Calculated properties

[r²SCAN+rVV10] Fe in place of Ti paired with a vacancy of O at the 180° domain wall on (100) in tetragonal PbTiO3, with a and b clamped to SrTiO3, charge +1, defect at (0.5, 0.5, 0.5) and (0.5, 0, 0.5) of the non-polar parent's cell, one defect per 65 Å² of wall: shortest bond of Fe (at its best place at the wall) = 1.88 Å, Bader charge of Fe (at its best place at the wall) = 1.77 e, magnetic moment of Fe (at its best place at the wall) = 4.00 μB, shortest bond of Fe (in its preferred domain) = 1.84 Å, Bader charge of Fe (in its preferred domain) = 1.76 e, magnetic moment of Fe (in its preferred domain) = 3.98 μB
[r²SCAN+rVV10] Fe dopant on the Al sublattice at the (10-10)-plane 180° domain wall in wurtzite AlN, inversion boundary IDB* with zigzag structure, defect with q = 0, periodic wall area 93 Å² per defect: shortest bond of Fe (at its best place at the wall) = 1.94 Å, Bader charge of Fe (at its best place at the wall) = 1.52 e, magnetic moment of Fe (at its best place at the wall) = 3.87 μB, shortest bond of Fe (in its preferred domain) = 1.95 Å, Bader charge of Fe (in its preferred domain) = 1.53 e, magnetic moment of Fe (in its preferred domain) = 3.88 μB
[r²SCAN+rVV10] complex of substitutional iron on the titanium site and one oxygen vacancy at a (100) 180° domain wall in tetragonal BaTiO3, with a and b clamped to SrTiO3, charge +1, defect at (0.5, 0.5, 0.5) and (0.5, 0.5, 0) of the non-polar parent's cell, one defect per 65 Å² of wall: shortest bond of Fe (at its best place at the wall) = 1.92 Å, Bader charge of Fe (at its best place at the wall) = 1.76 e, magnetic moment of Fe (at its best place at the wall) = 3.96 μB, shortest bond of Fe (in its preferred domain) = 1.93 Å, Bader charge of Fe (in its preferred domain) = 1.76 e, magnetic moment of Fe (in its preferred domain) = 3.96 μB